Q: What does LAK give for cubic Hf3In (Pm-3n)?
A: The electronic DOS in a window of about ±0.2 eV centered on the Fermi energy is 0.795 states/eV per atom.